Calculated properties

Task: estimate the GLLB-SC result for C1 F1 Sr1 in No. 12 (-3% isotropic strain within the (001) plane).
Answer: electron effective mass m* 1.02 m_e

Task: estimate the SCAN+rVV10 result for 2H-CuAlO2.
Answer: electron effective mass m* 0.71 m_e

Task: estimate the DFT-PBEsol result for Pb1 S1 Se1 Sr1 in No. 160.
Answer: electron effective mass m* 0.22 m_e

Task: estimate the TASK result for Cl3 Si1 in No. 148.
Answer: electron effective mass m* 2.49 m_e

Q: What does MS2 give for Br1 O6 Sr1 Tl1 in No. 149 (lattice fixed to that of SrTlO6I)?
A: The electron effective mass m* is 0.42 m_e.

Task: estimate the DFT-HSE06 result for Li5HF4 in R-3m (+4.5% biaxial strain in the (0001) plane).
Answer: electron effective mass m* 0.73 m_e

Task: estimate the N12 result for lutetium scandium aluminum oxide (Lu2ScAlO6) in No. 12 (uniaxial strain ∥ [010]: +3%, transverse dimensions constant).
Answer: electron effective mass m* 0.60 m_e

Task: estimate the r2SCAN+D3(BJ) result for PbH3BrClF in Pnma (at 2 GPa).
Answer: electron effective mass m* 1.19 m_e

Task: estimate the HSE06+D3 result for mercury bromide (HgBr) in No. 139 (lattice fixed to that of HgCl).
Answer: electron effective mass m* 0.29 m_e

Q: What does rev-vdW-DF2 give for ordered Sc2Se1.5Te1.5 in No. 166 (+1.5% (0001) biaxial strain, out-of-plane dimension fixed)?
A: The electron effective mass m* is 0.60 m_e.

Q: What does DFT (LDA) give for As2 B1 In3 P2 in No. 35 (remark: doubtful: the gap is so narrow that the bands may be inverted)?
A: The electron effective mass m* is 0.25 m_e.

Task: estimate the optB86b-vdW result for C3H20N4O10 in No. 42.
Answer: electron effective mass m* 0.66 m_e